DFT results

When the (110) surface of LaAlO3 (lanthanum aluminum oxide) [#74] (half a layer of LaO3 termination above Al) is calculated with r²SCAN, the calculated Eg(surface) is 3.93 eV.
When the ZrCu2Te2Se(100) surface [#12] (Cu termination above TeSe) is calculated with r²SCAN, the calculated Eg(surface) is 0.31 eV.
When the (011) surface of Ca(H2SO4)2(HSO4)2 [P-1] (ending in O (out of SO3) over H, SO2 (out of SO3) and O) is calculated with r2SCAN+rVV10, the calculated Eg(surface) is 6.13 eV.
When the CoAgPO4(011) surface [#2] (2 O termination above AgCoP) is calculated with r2SCAN+U, the calculated Eg(surface) is 1.91 eV.
When the ordered Ba0.8Ca0.2S(10-110) surface [#166] (Ba4CaS5 termination above Ba4CaS5) is calculated with r2SCAN+rVV10, the calculated Eg(surface) is 2.28 eV.
We ran r²SCAN on the SrZrP2O8(011) surface [#2] (O (out of 3 O) termination above 2 O (out of 3 O) and O) and found that its calculated Eg(surface) is 3.99 eV.
We ran r2SCAN+rVV10 on the TaS4(010) surface [#15] (S termination above 2 S) and found that its calculated Eg(surface) is 0.65 eV.
We ran r2SCAN+rVV10 on the NaBr·2H2O(001) surface [#14] (Na termination above H) and found that its calculated Eg(surface) is 4.67 eV.
We ran r2SCAN+U on the (001) surface of V3O7 (trivanadium heptaoxide) [#15] (O termination above O and V2O2) and found that its calculated Eg(surface) is 0.84 eV.
When the Bi2BaB4O10(010) surface [#14] (half a layer of O termination above O, BaBO2, B, BO, Bi, O, Bi, BO, 2 O, 2 O, BO, Bi, O, Bi, BO, B, BaBO2, O and 4 O) is calculated with r²SCAN, the calculated Eg(surface) is 2.62 eV.
When the ordered Hg0.5Cd0.5O(01-12) surface [#166] (O termination above HgCd) is calculated with r²SCAN, the calculated Eg(surface) is 0.62 eV.
When the (010) surface of BaZnP2O7 (barium zinc diphosphate) [#2] (O termination above O and O) is calculated with r²SCAN, the calculated Eg(surface) is 5.26 eV.
We ran r²SCAN on the BiSrO2Br(130) surface [#63] (BiO2Br termination above Sr) and found that its calculated Eg(surface) is 3.67 eV.
When the C8H6Br2CdN4(001) surface [#63] (Br termination above CdC8N4H6) is calculated with r2SCAN+rVV10, the calculated Eg(surface) is 1.65 eV.
We ran r²SCAN on the (310) surface of usovite (Al2MgCaBa2F14) (half a layer of F termination above 3 F, half a layer of F and 2 F) and found that its calculated Eg(surface) is 7.48 eV.
We ran r2SCAN+rVV10 on the Hg2MgSe3(010) surface [#44] (HgSe termination above MgSe) and found that its calculated Eg(surface) is 0.49 eV.
When the (100) surface of CaNiP2O7 [P-1] (ending in O over O and O) is calculated with r2SCAN+U, the calculated Eg(surface) is 3.87 eV.
When the (21-30) surface of ZnO (zinc(II) oxide) [#186] (ZnO (out of Zn3O3) termination above Zn2O2 (out of Zn3O3) and Zn2O2) is calculated with r²SCAN, the calculated Eg(surface) is 0.51 eV.
We ran r²SCAN on the Sn2Sr3O7(110) surface [#139] (half a layer of O termination above Sr3Sn2O3) and found that its calculated Eg(surface) is 2.27 eV.
We ran r2SCAN+rVV10 on the PbSb2Te4(10-14) surface [#166] (Te termination above Sb) and found that its calculated Eg(surface) is 0.48 eV.
When the (11-1) surface of PrSc3(BO3)4 [C2/c] (ending in O over 2 O) is calculated with r²SCAN (remark: 4f levels left out), the calculated Eg(surface) is 4.12 eV.
When the KPrS2O8(010) surface [#2] (O termination above O and K) is calculated with r²SCAN (remark: 4f levels left out), the calculated Eg(surface) is 6.09 eV.
We ran r2SCAN+rVV10 on the SnGa2Te(101) surface [#122] (half a layer of Ga termination above Te) and found that its calculated Eg(surface) is 0.38 eV.
When the tetragonal barium tungsten oxide(110) surface (O termination above O) is calculated with r²SCAN, the calculated Eg(surface) is 4.67 eV.
When the GaInNiF6(0001) surface [#149] (half a layer of In termination above 3 F) is calculated with r2SCAN+U, the calculated Eg(surface) is 3.45 eV.
We ran r2SCAN+U on the MnCa5O6(101) surface [#12] (MnCa5O6 termination above MnCa5O6) and found that its calculated Eg(surface) is 2.41 eV.
When the H-type lanthanum pyrosilicate(100) surface (O termination above Si, O, LaO, La, 6 O, LaSi, 2 Si and O) is calculated with r²SCAN, the calculated Eg(surface) is 4.68 eV.
When the PtPbF6(10-10) surface [#166] (F termination above 2 F and PbPt) is calculated with r²SCAN, the calculated Eg(surface) is 1.87 eV.
When the Ba3Sb4(130) surface [#43] (Sb termination above Sb and 3 Ba) is calculated with r2SCAN+rVV10, the calculated Eg(surface) is 0.24 eV.
When the (10-11) surface of BaAg6F12 [R-3m] (ending in half a plane of BaF2 over F) is calculated with r²SCAN, the calculated Eg(surface) is 0.00 eV.
When the RhCuSiS4(101) surface [#74] (half a layer of Si termination above Cu) is calculated with r²SCAN, the calculated Eg(surface) is 0.00 eV.
When the (010) surface of Ca(H2PO4)2·H2O [P-1] (ending in H over half a plane of O, H, O, H and O) is calculated with r2SCAN+rVV10, the calculated Eg(surface) is 5.95 eV.